{"compound": "amorphous In-Ga-Zn-O (In:Ga:Zn = 2:1:3)", "system": "Zn atom (bonded to 4 O at 1.90 to 2.06 Å) (the higher in coupling of 2 such), pristine structure from quench run 5", "method": "LAK on r2SCAN geometries", "remark": "such values missed their lab check; a learned potential made the glass", "⁶⁷Zn NQCC (C_Q) [MHz]": 31.1}
{"compound": "amorphous gallium zinc oxide with an atomic Ga:Zn ratio of 1:5", "system": "Zn atom (bonded to 3 O at 1.86 to 1.89 Å), pristine structure from quench run 4", "method": "LAK on r2SCAN geometries", "remark": "such values missed their lab check; a learned potential made the glass", "⁶⁷Zn NQCC (C_Q) [MHz]": 58.5}
{"compound": "otherwise unpassivated InP(110) surface", "system": "reaction SiH3* → SiH2* + H* (decomposition of an adsorbed fragment; the group's H moves to a surface P atom that is three or more bonds from its site, and its Si atom bonds to a surface In atom that is two bonds from its site) at two bonded surface atoms (In-SiH3 and P-H), A = 1.47 nm² per surface cell", "method": "RPBE//r2SCAN+rVV10", "remark": "r2SCAN+rVV10 missed its lab check on barriers", "E_a [eV]": 1.43, "energy barrier of the reverse step [eV]": 0.77}
{"compound": "AsGa", "space_group": "F-43m, cubic", "system": "Ga-site Sn at the Ga core of the 90° Lomer dislocation, Burgers vector 1/2⟨110⟩, line along ⟨110⟩, glide plane (001), core structure: 5/7 ring, one defect per 16.0 Å of line", "method": "DFT (r2SCAN)", "remark": "this method missed its lab check in Si; includes the potential of a charged line, which depends on the cell; the crystal between the cell's cores is strongly sheared", "binding energy to the dislocation (positive = attractive) at a Fermi level 0.24 eV above the VBM [eV]": 0.80, "binding energy to the dislocation (positive = attractive) at a Fermi level 0.37 eV above the VBM [eV]": 0.80}
{"compound": "H interstitial in amorphous In-Si-O (In:Si = 14:1)", "system": "152-atom cell, configuration 1, Fermi energy at the conduction band edge, ½H2 reference", "method": "HSE06 (relaxed in HSE06)", "remark": "a learned potential made the glass; not checked against measurements", "minimum formation energy among the sites for charge +1 [eV]": -1.42, "E_form at the most stable site (q = -1, hydride only for q = -1) [eV]": 0.95, "minimum E_form over sites (q = -1, hydroxyl next to 2 trapped electrons) [eV]": 0.99}
{"compound": "ordered Ga0.75Al0.25P", "space_group": "P-43m, cubic", "system": "potassium-for-aluminum substitution (K_Al), atomically ordered alloy", "method": "hybrid DFT (HSE06)", "distance between K and its nearest neighbor P in the +1 charge state [Å]": 2.82, "distance of the K atom from the lattice site, charge +1 [Å]": 0.72, "distance between K and its nearest neighbor P in the -1 charge state [Å]": 2.70, "distance of the K atom from the lattice site, charge -1 [Å]": 0.64, "distance between K and its nearest neighbor P in the -2 charge state [Å]": 2.81, "distance of the K atom from the lattice site, charge -2 [Å]": 0.72}
{"compound": "polar orthorhombic (Pca21) ZrO2 with Ca on 6.25% of the cation sites and Ta on 12.5% of the cation sites", "system": "stress-free, one quasi-random Zr26Ta4Ca2O64 cell, uniform polarization reversal with oxygen crossing the cation planes, through Pbcm", "method": "HSE06 on r2SCAN+rVV10 geometries", "calculated E_g (at the transition state) [eV]": 4.8}
{"compound": "near-interfacial C_i defect in the Al2O3-on-4H-SiC(0001) structure", "system": "2.8 Å into the amorphous Al2O3 from interface 1, the Si face, (0001), of 4H-SiC against Al2O3, bonded to 1 Al + 2 O at charge +2, bonded to 2 Al + 1 H + 1 O at charge -2", "method": "TASK", "remark": "one site in one model; a metastable level in HSE06; its depth differs with its charge; the same calculation in HSE06 missed its lab check", "E(+2/+1) − E_V in terms of the 4H-SiC valence band edge [eV]": 0.72}
{"compound": "clean Mo(110)", "system": "band of the bend of NH bonded to two Mo and N (the higher in wavenumber of 2 such; one mode per cell) at the reacting site after the step N2H4 → NHNH2* + H* (N2H4 dissociates at a bond to H), in-plane cell area of 1.1 nm²", "method": "DFT-PBEsol", "remark": "such values missed their lab check in r2SCAN+rVV10; the product may have lower forms", "harmonic wavenumber [1/cm]": 1280}
{"compound": "polar orthorhombic HfO2", "space_group": "Pca2_1, orthorhombic", "system": "iron-for-hafnium substitution (Fe_Hf)", "method": "DFT (r2SCAN)", "remark": "this charge state isn't settled", "iron Bader net charge at a total defect charge of -4 [e]": 0.61}
{"compound": "the reaction cyclo[C(CH2CH3)CH(O)CHCHCH]* + O* → cyclo[C(CHCH3)CH(O)CHCHCH]* + OH* on Rh(100)", "method": "RPBE//rev-vdW-DF2", "E_a relative to separately adsorbed reactants [eV]": 0.86}
{"compound": "Al3Ir(01-12)", "space_group": "P6_3/mmc, hexagonal", "system": "Na3As structure, slab thickness 16.0 Å, relaxed in a 1×1 cell, interlayer spacing 0.89 Å at the cut, mixed Ir–Al termination on both surfaces, Al at a depth of 0.72 Å from the outermost atom", "method": "DFT (r2SCAN)", "out-of-plane displacement Δz from the bulk site (positive outward) [Å]": 0.01, "in-plane shift Δr_∥ from the bulk lattice site [Å]": 0.08, "partial charge from Bader analysis [e]": 1.34, "shortest aluminum-iridium distance [Å]": 2.496}
{"compound": "HfZrO4", "space_group": "Pc", "system": "La on Zr's site next to interstitial H, polar orthorhombic phase, Hf and Zr in alternate (001) planes, charge +1, spin 1/2, about C1 symmetry, nucleus: Zr with 7 O at 2.02 to 2.27 Å, 2.12 Å from the atom with the most spin", "method": "PBEsol on HSE06 geometries", "remark": "a lower, rearranged state exists; the isotropic part lacks core polarization", "⁹¹Zr dipolar hyperfine term T (A∥ = a_iso + 2T) [MHz]": -0.92}
{"compound": "gaseous CoOBr2", "system": "name: dibromooxocobalt", "method": "G0W0@ωB97X-D3(BJ)//ωB97X-D3(BJ)", "remark": "not checked against measurements", "BE of occupied level 1 (levels counted from the highest, degeneracies grouped) [eV]": 10.7, "BE of occupied level 2 (levels counted from the highest, degeneracies grouped) [eV]": 10.9, "BE of occupied level 3 (levels counted from the highest, degeneracies grouped) [eV]": 11.1, "BE of occupied level 4 (levels counted from the highest, degeneracies grouped) [eV]": 11.1, "BE of occupied level 5 (levels counted from the highest, degeneracies grouped) [eV]": 11.3, "BE of occupied level 6 (levels counted from the highest, degeneracies grouped) [eV]": 11.4}
{"compound": "Pt", "space_group": "Fm-3m, cubic", "system": "substitutional palladium dopant complexed with the vacancy (Pd_Pt–Va_Pt), at the lowest point of the migration energy curve", "method": "RPBE", "remark": "a rival form or path lies close; the same calculation in PBEsol missed its lab check", "principal value of the isotropic elastic dipole tensor, P (positive = expansive) [eV]": -10.5}
{"compound": "amorphous indium gallium oxide with an atomic In:Ga ratio of 1:1", "system": "O atom (neighbours In at 2.05 Å (which has 4 O), In at 2.28 Å (6 O), In at 2.29 Å (6 O), In at 2.56 Å (7 O); 3.61 Å from the defect) at an O vacancy holding two H (charge 0; as two H on metals; the missing O was bonded to 3 In and 1 Ga; nearest metals In at 1.9 Å, In at 2.1 Å, Ga at 2.4 Å, In at 2.5 Å and In at 3.9 Å)", "method": "HSE06 on r2SCAN geometries", "remark": "such values missed their lab check; a learned potential made the glass", "¹⁷O quadrupolar coupling constant C_Q [MHz]": -3.87, "asymmetry parameter of the nuclear quadrupole interaction": 0.73}
{"compound": "rutile (O2Ti)", "system": "gallium-for-titanium substitution complexed with a vacant oxygen site (Ga_Ti–Va_O), charge +2, spin 1/2, about C1 symmetry, nucleus: O with 1 Ga at 2.02 Å and 2 Ti at 2.14 to 2.18 Å, with the most spin", "method": "r2SCAN on HSE06 geometries", "remark": "in a test radical the isotropic part was over 25% off the all-electron value", "¹⁷O isotropic hyperfine coupling constant [MHz]": -101, "¹⁷O anisotropic hfi parameter (A∥ − a)/2 [MHz]": -122}
{"compound": "reaction Ir(CH2CHCHCH2)(Cp)* + H* → Ir(CH2CHCHCH2)* + CpH* on Ir(211) precovered with 5.5 H per nm²", "system": "in-plane cell area 1.82 nm²", "method": "r2SCAN+rVV10//rev-vdW-DF2", "remark": "the same calculation in rev-vdW-DF2 missed its lab check on clean surfaces' barriers; the barrier may be far too high, as the path may not begin at the reactant's lowest pose; the barrier may be too low, as DFT didn't follow the whole path; a lower path may have been missed; DFT didn't follow the whole path; the saddle is mainly another motion than the bond's breaking", "E_a relative to separately adsorbed reactants [eV]": 2.50}
{"compound": "interstitial Cl in amorphous In-Ga-Zn oxide (In:Ga:Zn = 4:2:3)", "system": "mean over sites", "method": "DD-PBE0 + transition-state theory with r2SCAN prefactors", "remark": "a learned potential made the glass; not checked against measurements; a lower hop is often missed; one hop doesn't show how mobile it is", "log10 Γ for the lowest-barrier hop of Cl to another site, Γ in s⁻¹, q = -1, 100 °C": -3.0, "log10 Γ for the lowest-barrier hop of Cl to another site, Γ in s⁻¹, q = -1, 250 °C": 1.5, "log10 Γ for the lowest-barrier hop of Cl to another site, Γ in s⁻¹, q = -1, 400 °C": 4.0}
{"compound": "dissociation of adsorbed N2O into adsorbed N2 and O on Ru(0001) with 1.3 preadsorbed ethylbenzene molecules per nm²", "system": "1.59 nm² cell, PhEt: ethylbenzene", "method": "optB88-vdW//rev-vdW-DF2", "remark": "not checked against measurements", "reaction energy for separately adsorbed reactants and products [eV]": -2.75}
{"compound": "SiC", "space_group": "P63mc", "system": "W on Si's site at the C core of the basal 30° Shockley partial, 4H polytype, Burgers vector 1/3⟨1-100⟩, line along ⟨11-20⟩, glide plane (0001), core structure: glide set, with its core atoms paired along the line, one defect per 12.3 Å of line", "method": "HSE06 on r2SCAN geometries", "remark": "not checked against measurements", "equilibrium charge state q at the dislocation core for E_F = E_VBM + E_g/2 [e]": 0.00, "lowest-formation-energy charge state in the bulk crystal, E_F at midgap [e]": 1, "charge transition level ε(+2/+1) at the dislocation core, relative to the bulk VBM [eV]": 0.54, "charge transition level ε(+1/0) at the dislocation core, relative to the bulk VBM [eV]": 1.38, "charge transition level ε(0/-1) at the dislocation core, relative to the bulk VBM [eV]": 2.03, "Fermi level above the bulk VBM at which the defect in the bulk changes between charge states +2 and +1 [eV]": 1.03}
{"compound": "a-Nb2O5", "system": "reaction Nb-O + NH3 → Nb-NH2 + H-O of one molecule with one Nb-O bond, attack on the Nb of an NbO5 unit at one 3.39 Å bond chosen for a low saddle point, leaving O shared by 2 Nb at 113° and 134° to that bond", "method": "transition-state theory on r2SCAN+rVV10", "remark": "not checked against measurements; a learned potential made the glass; other bonds change too; includes the molecule's move from another atom, where it may react more easily; the attacked bond doesn't fully break; no tunnelling or back reaction", "decadic logarithm of the kinetic prefactor in s⁻¹ with the zero-point vibrational term at 25 °C": 14.6, "decadic logarithm of the kinetic prefactor in s⁻¹ with the zero-point vibrational term at 400 °C": 13.6, "decadic logarithm of the kinetic prefactor in s⁻¹ with the zero-point vibrational term at 900 °C": 13.3}
{"compound": "amorphous indium gallium oxide with an atomic In:Ga ratio of 1:2", "system": "O atom (neighbours Ga at 1.88 Å (which has 4 O), Ga at 1.90 Å (4 O), Ga at 1.91 Å (4 O); 2.08 Å from the defect) at an O vacancy (charge +2; the missing O was bonded to 3 Ga; nearest metals Ga at 2.0 Å, Ga at 2.1 Å, Ga at 2.2 Å, In at 3.2 Å and Ga at 3.7 Å), 1 eV smearing, energy calibration from the experimental ZnO peak position", "method": "r2SCAN with half a core hole", "remark": "such values missed their lab check; a learned potential made the glass; includes a lasting rearrangement of the glass", "O K-edge absorption onset at a cross section of 0.25 Mb [eV]": 533.07, "centroid energy of the O K-edge absorption spectrum between 528 and 548 eV [eV]": 539.26, "oxygen K-edge absorption peak energy (1st of 3 peaks) [eV]": 535.3, "energy of the 2nd of 3 peaks in the O K-edge XANES [eV]": 537.8, "O K-edge XANES peak position (peak 3 of 3) [eV]": 546.1}
{"compound": "clean diamond C(100)(2×1), symmetric-dimer reconstruction", "system": "O atom (in C5H7O2; bonded to C, and to C of the surface) of reacted acetylacetone (enol) (split into C5H7O2 (on C) and H (on C)), coverage 0.99 × 10¹⁴ cm⁻²", "method": "HSE06 ΔSCF on r2SCAN+rVV10 geometries", "remark": "other products may be lower", "BE(O 1s) relative to E_vac of the surface prior to adsorption (single-line experimental calibration) [eV]": 537.92}
{"compound": "Ag-for-Mo substitution in a freestanding 2H-phase MoTe2 monolayer", "method": "hybrid DFT (HSE06)", "remark": "such sites, shapes and spins missed their lab check", "shortest Ag–Te interatomic distance at charge +1 [Å]": 2.69, "Bader charge on Ag (q = +1) [e]": 0.01, "shortest Ag–Te interatomic distance at charge 0 [Å]": 2.82, "Bader charge on Ag (q = 0) [e]": 0.09, "shortest Ag–Te interatomic distance at charge -1 [Å]": 2.75, "Bader charge on Ag (q = -1) [e]": 0.06}
{"compound": "a-InGaZnO4", "system": "reaction Ga-O + H2O → Ga-OH + H-O of one molecule with one Ga-O bond, one reaction site chosen for a low transition state: 1.91 Å bond, attacked Ga 5-fold coordinated by O, leaving O linked to 2 Ga and 1 In, making angles of 104° and 105° with the bond", "method": "PBE0-D3(BJ) on r2SCAN+rVV10 geometries", "remark": "barely checked against measurements; a learned potential made the glass; other bonds change too; probably about 0.2 eV too low, to judge by coupled cluster on molecules; the search is unsure in glasses with a metal; includes the molecule's move from another atom, where it may react more easily; a higher saddle may lie on the way", "ΔE‡ relative to the molecule's lowest minimum beside the bond [eV]": 0.90}
{"compound": "ordered In0.5Al0.5P", "space_group": "P-4m2, tetragonal", "system": "silicon-for-phosphorus substitution (Si_P)", "method": "hybrid DFT (HSE06)", "remark": "not checked against measurements", "ZPL of the conduction-band-to-defect transition (initial charge state 0) [eV]": 1.64, "relaxation energy for electron capture in charge state 0 [eV]": 0.29, "average vibrational quantum for electron capture by a centre of charge 0 [meV]": 33, "lower bound on the Huang–Rhys factor S for electron capture in charge state 0": 8.7, "classical electron capture barrier ΔE_b (initial charge 0) [eV]": 1.58, "photoluminescence peak energy for radiative recombination of a conduction-band electron with the defect in charge state 0 [eV]": 1.35}
{"compound": "(0001) face of beta-Si3N4 bearing 6.0 NH2 and 6.0 NH species per square nanometre", "system": "C atom (in C5HF6O2, which has no bond to the surface; bonded to 3 F and C; one of 2 alike) of reacted hexafluoroacetylacetone (enol) (split into C5HF6O2 (with no bond to the surface) and H (on N)), coverage 0.67 × 10¹⁴ cm⁻²", "method": "r2SCAN ΔSCF on r2SCAN+rVV10 geometries", "remark": "not checked against measurements; other products may be lower", "C 1s BE shift relative to the free Hhfac molecule (C bonded to 3 F and C), 2-atom average [eV]": -2.97, "initial-state part of the C 1s shift (relative to C bonded to 3 F and C in gaseous Hhfac, a mean over 2 such atoms) [eV]": -2.02, "final-state (screening) part of the C 1s shift (relative to C bonded to 3 F and C in gaseous Hhfac, a mean over 2 such atoms) [eV]": -0.95}
{"compound": "wurtzite GaN", "space_group": "P63mc", "system": "interstitial Mo, charge +2, spin 1, about Cs symmetry, nucleus: Ga with 4 N at 1.91 to 1.99 Å, 3.87 Å from the atom with the most spin, mean of 2 alike", "method": "DD-PBE0 on HSE06 geometries", "e²qQ/h for ⁶⁹Ga [MHz]": 19.6, "spin-up minus spin-down electron count in the atom's Voronoi cell [electrons]": 0.001}
{"compound": "(-111) surface of monoclinic ZrO2, hydroxylated with 4.5 bridging OH per nm²", "system": "reaction O-Ti(OiPr)3* + H2O → O-Ti(OH)(OiPr)2* + iPrOH (co-reactant's ligand exchange; following O-H* + Ti(OiPr)4 → O-Ti(OiPr)3* + iPrOH; the grafted Ti is bonded to two O of the surface), in-plane supercell area of 1.33 nm²", "method": "r2SCAN+rVV10", "final-state Ti–O bond length (new bond) [Å]": 1.83}
{"compound": "zircon-type O4SiZr", "system": "interstitial hydrogen complexed with interstitial hydrogen (H_i–H_i), charge -1, spin 1/2, about C1 symmetry, nucleus: Zr with 8 O at 2.15 to 2.30 Å and 2 H at 2.29 to 2.46 Å, 3.63 Å from the atom with the most spin", "method": "hybrid DFT (HSE06)", "remark": "this charge is never the stable one", "spin-up minus spin-down electron count in the atom's Voronoi cell [electrons]": 0.101, "integrated s spin density inside the atomic PAW sphere [electrons]": 0.009, "integrated d spin density inside the atomic PAW sphere [electrons]": 0.085}
{"compound": "pristine α-Al2O3(1-102)", "system": "ordered monolayer of the amine C18H39N (R-NH2 → RNH2*, R = octadecyl)", "method": "BEEF-vdW on rev-vdW-DF2 geometries", "remark": "not checked against measurements; a small difference, which magnifies errors", "reaction energy ΔE_r per molecule inserted into the monolayer (from 2.74 to 4.11 molecules/nm², negative if downhill) [eV]": -2.3}